## SiSn (P3m1), -1.5% (0001) biaxial strain
DFT-PBEsol results
remark: doubtful: the gap is so narrow that the bands may be inverted
electron effective mass: 0.17 m_e

## ScInN2 (Pmn21), +2.4% uniaxial strain along [001]
DFT-r2SCAN results
remark: doubtful
hole mass (harmonic mean over directions): 1.018 m_e